Task: estimate the r2SCAN meta-GGA result for Ba2CuGaS4 (P21/m, No. 11).
Answer: energy separation between the two highest valence bands 0.07 eV

Q: What does r2SCAN+rVV10 give for TlHoSe2 (R-3m, No. 166)?
A: The energy separation between the two highest valence bands is 1.00 eV.

Q: What does r2SCAN meta-GGA give for Na4(SeO4)2·3H2O (Fdd2, No. 43)?
A: The energy separation between the two highest valence bands is 0.00 eV.

Q: What does r2SCAN+rVV10 give for RaSeF (C2/m, No. 12)?
A: The energy separation between the two highest valence bands is 0.26 eV.